Computed values

With PBEsol, we obtain for BaPb3 (R-3m) (-0.75% biaxial strain in the (0001) plane) a density of states within about 0.4 eV of the Fermi level of 0.500 states/eV per atom and a mean in-plane stress, positive in tension of -0.514 GPa.